Simulation summary

We ran r2SCAN+rVV10 on the band of the symmetric B-Cl stretch of Cl bonded to B (mixed with the skeletal bend at B bonded to two Cl and O; motion of the slab's own bonds; one mode per cell) at the reacting site after the step O-H* + BCl3 → O-BCl2* + HCl on α-cristobalite SiO₂(101) with a single-silanol density of 4.9 nm⁻² (1.6 nm² cell) (remark: the product may have lower forms; less sure, as it couples to atoms that were held) and found that its weight of the assigned motion in the band is 55 %.
We ran r2SCAN+rVV10 on the band of the antisymmetric deformation of SiH3 bonded to O (mixed with the umbrella of SiH3 bonded to O; Si-O stretch of O bonded to Ga and Si; the higher in wavenumber of 2 such; one mode per cell) at the reacting site before the step O-SiH3* + H2O → O-SiH2(OH)* + H2 (earlier: SiH3(NiPr2) binds at O-H and loses NiPr2 as HNiPr2) on amorphous InGaZnO4 with 6.9 OH per nm² (1.2 nm² cell) (remark: one small patch, and a learned potential made the glass) and found that its weight of the assigned motion in the band is 42 %.